Within r2SCAN meta-GGA, Na<sub>3</sub>PaPu<sub>2</sub>N<sub>6</sub> in C2/m is found to have a magnetic moment of 0.00 μB per atom.
Within r2SCAN meta-GGA, HfPd<sub>2</sub>Au<sub>2</sub> in C2/m is found to have a states at the Fermi level per eV per atom of its element (Hf 5d) of 0.81, a states at the Fermi level per eV per atom of its element (Pd 4d) of 0.18 and a states at the Fermi level per eV per atom of its element (Au 5d) of 0.071.
Sc<sub>5</sub>SbS<sub>4</sub> in Immm was studied in r2SCAN meta-GGA, where its reflectance (450 nm) equals 23 %, its reflectance (550 nm) equals 28 %, its reflectance (633 nm) equals 36 % and its reflectance (650 nm) equals 41 %.
Li<sub>3</sub>Ce<sub>2</sub>MnS<sub>6</sub> in C2/m was studied in r2SCAN meta-GGA, where its states at the Fermi level per eV per atom of its element (Ce 5d) equals 0.008, its states at the Fermi level per eV per atom of its element (Ce 4f) equals 4.94, its states at the Fermi level per eV per atom of its element (Mn 3d) equals 0.010 and its states at the Fermi level per eV per atom of its element (S 3p) equals 0.008.
Within r2SCAN meta-GGA, SrPt<sub>2</sub>Sb<sub>2</sub> in C2/m is found to have an interband ε2 (3 eV) of 10 and an interband ε2 (5 eV) of 7.0.
lanthanum monogermanide (LaGe) in Cmcm was studied in r2SCAN meta-GGA, where its field gradient Vzz (Ge) equals -11.1 ×10²¹ V/m², its field gradient's asymmetry (Ge) equals 0.45, its quadrupole coupling size (Ge) equals 52.6 MHz and its highest NQR line (Ge) equals 8.63 MHz.
Na2CeBr6 in R-3 was studied in r2SCAN+rVV10, where its electron density of states mass equals 42 m_e, its effective density of conduction states at 300 K equals 6.9e+21 per cm³, its distance to the next conduction band equals 0.17 eV, its hole mass equals 3.7 m_e, its hole density of states mass equals 6.1 m_e and its effective density of valence states at 300 K equals 3.8e+20 per cm³.
La<sub>4</sub>Mg<sub>5</sub>Ge<sub>6</sub> in Cmc2<sub>1</sub> was studied in r2SCAN meta-GGA, where its mean Bader charge (La) equals 1.47 e, its mean Bader charge (Mg) equals 1.50 e and its mean Bader charge (Ge) equals -2.23 e.
Within r2SCAN meta-GGA, NbReSi in P-62m is found to have a permittivity at 633 nm (ε1) of 20 and a permittivity at 633 nm (ε2) of 24.
TiNi<sub>5</sub>Sb in P4/mmm was studied in r2SCAN meta-GGA, where its states at the Fermi level per eV per atom of its element (Ti 3d) equals 0.55, its states at the Fermi level per eV per atom of its element (Ni 3d) equals 0.52, its states at the Fermi level per eV per atom of its element (Sb 5s) equals 0.093 and its states at the Fermi level per eV per atom of its element (Sb 5p) equals 0.34.
Within r2SCAN+U, plutonium(IV) selenite (Pu(SeO<sub>3</sub>)<sub>2</sub>) in P2<sub>1</sub>/c is found to have an energy above hull of 0.0 meV/atom and a density of 6.26 g/cm³.
SrFeOsO6 in P312 was studied in r2SCAN+U, where its site moments (Fe) equals 3.93 μB, its site moments (Os) equals -0.42 μB and its site moments (O) equals 0.07 μB.